First-principles data

GGA-PBEsol run on ZnInGaO4 (R3m), vacancy on O's site, ordered model, (1 Ga + 3 In)-coordinated O site, charge +2 (remark: its small supercell probably lowers the symmetry; a lower structure may have been missed; this charge state may not be the stable one) finished: distance of the 2 nearest-neighbour In atoms from the vacant lattice site = 2.32 Å, distance of the nearest gallium neighbor from the vacancy center = 2.32 Å, distance from the vacancy to the 3rd nearest In atom = 2.38 Å, distance of the 2 nearest-neighbour O atoms from the vacant lattice site = 2.54 Å, distance from the vacancy to the 3rd nearest O atom = 2.58 Å
B2GP-PLYP-D3(BJ)//ωB97X-D3(BJ) run on the gas-phase dissociative ionization e⁻ + InCl2(OCH2CF3) → InCl2 + OCH2CF3⁺ (rearranged) + 2 e⁻ (remark: not checked against measurements) finished: 0 K thermochemical limit for the reaction = 10.95 eV
r2SCAN+rVV10//rev-vdW-DF2 run on Pt(111) with adsorbed cyclo-C(CH)CCHCHCH (remark: the same calculation in rev-vdW-DF2 missed its lab check) finished: formation energy referenced to gas-phase CH4 and H2 = 7.10 eV
r2SCAN+rVV10 run on amorphous Si3N4 with 4.3 F and 4.3 NH per nm², etch step (*N)3SiF + HF(g) + H2O(g) → (*N)2SiF2 + *NH + H2O(g) (HF breaking the Si-N back bond, with H2O as the proton's relay), at the Si that starts bonded to F at 1.58, N at 1.73, N at 1.77 and N at 1.80 Å, whose 1.77 Å bond breaks, 1.16 nm² cell (remark: its edge-sharing tetrahedra may be unusually reactive; one patch of a glass that a learned potential made; one site of one small amorphous model; the surface is metastable, as it has a lower form) finished: highest occupied energy level of the slab relative to vacuum after the reaction step and removal of any gaseous product = -6.06 eV, position of the slab's lowest empty electronic level after the step and loss of any gaseous product (vacuum level set to zero) = -1.98 eV, post-reaction outward dipole of the simulation cell minus that of the pre-reaction surface (any gas-phase product excluded) = 0.11 e Å
r²SCAN run on P42/nmc tetragonal ZrO2, Cd on 6.25% of cation sites, compensating O vacancies on 3.12% of O sites, zero stress, one Zr30Cd2O62 special quasirandom structure (SQS) (remark: not checked against measurements) finished: calculated bandgap (counting any defect levels) = 3.95 eV
PBE0-D3(BJ)//ωB97X-D3(BJ) run on gas-phase adduct of RhCl(CO)2 with SiH2Cl2 preceding the silylation step that forms Rh(SiHCl2)(CO)2 and HCl, S = 0 (remark: not checked against measurements) finished: enthalpy minus the summed enthalpies of the isolated reactants, all at 298 K = -78.0 kJ mol⁻¹
RPBE//r2SCAN+rVV10 run on Si0.5Ge0.5(100)-(2×1):Cl (one Cl per dimer atom), etch step (*Ge)2(*SiCl)GeCl + HCl(g) → (*Ge)2GeCl2 + *SiHCl (HCl breaking the Ge-Si dimer bond), central Ge, starting bonds to Cl/Ge/Ge/Si = 2.16/2.44/2.45/2.47 Å, dissociation of the 2.47 Å bond, 1.22 nm² per cell (remark: r2SCAN+rVV10 missed its lab check on barriers; one random arrangement of the alloy) finished: Ea (from the adsorbed state) = 2.19 eV, saddle-point energy relative to the separated-reactant asymptote = 2.23 eV, reverse barrier height = 1.22 eV, ΔE‡_overall (maximum of Ej − Ei with state j after state i) = 2.23 eV
RPBE//rev-vdW-DF2 run on B–C bond cleavage (BC* → B* + C*) on the (211) face of Ir (remark: not checked against measurements) finished: reaction energy at infinite separation of the adsorbed species = -0.33 eV